{"formula": "MgSn2O3", "sg": "Pnma", "xc": "DFT-HSE06", "calculated direct band gap [eV]": 2.04}
{"formula": "AgCuHgGeTe4", "sg": "I-4", "case": "(101) surface", "xc": "DFT-r2SCAN", "E_surf [J m⁻²]": 0.30}
{"formula": "Li4CdGa2", "sg": "R-3m", "xc": "DFT-r2SCAN", "elastic shear modulus [GPa]": 32.6, "Young's modulus of elasticity [GPa]": 77.2}
{"formula": "LuRhGe2", "sg": "Pnma", "xc": "DFT-r2SCAN", "atomic volume [Å³/atom]": 17.4}
{"formula": "CaPbZr2O6", "sg": "Pmc21", "xc": "DFT-r2SCAN", "atomic volume [Å³/atom]": 13.6}
{"formula": "Y2WO6", "sg": "P2/c", "xc": "DFT-r2SCAN", "magnetic moment [μ_B/atom]": 0.00}
{"formula": "HfB2O5", "sg": "Fdd2", "xc": "DFT-r2SCAN", "formation energy [eV/atom]": -2.83}
{"formula": "HfZr2TiPt4", "sg": "Pmm2", "xc": "DFT-r2SCAN", "atomic volume [Å³/atom]": 18.4}
{"formula": "low-temperature tetragonal La2NiO4", "xc": "r2SCAN+U", "remark": "without LO-TO splitting", "highest optical phonon frequency at Γ [cm^-1]": 687}
{"formula": "Y2Sc2Zr2BeB11", "sg": "Pm", "xc": "DFT-r2SCAN", "formation energy [eV/atom]": -0.77}
{"formula": "W2Ga5", "sg": "P4/mbm", "xc": "r2SCAN+rVV10", "atomic volume [Å³/atom]": 15.8}
{"formula": "AgAuBe4", "sg": "Pmn21", "case": "NM calculation", "xc": "DFT-r2SCAN", "ρ [g/cc]": 8.34, "cohesive energy of the solid [eV/atom]": 3.50, "electronic density of states at the Fermi level N(EF) [per eV per atom]": 0.275}